Calculations on a Si atom (bonded to 3 O at 1.61 to 1.62 Å and 1 Si at 2.40 Å; 0.1 Å into the Si from the interface) in a stack of SiO<sub>2</sub>/Si(001) with HSE06 ΔSCF (remark: atoms' shifts narrowly missed their lab check; one small model of the interface; the frozen core made Si's shifts 12% too large in test molecules) yield an E<sub>B</sub> − ⟨E<sub>B</sub>⟩ for Si 2p (average taken inside the Si layer) of 2.28 eV.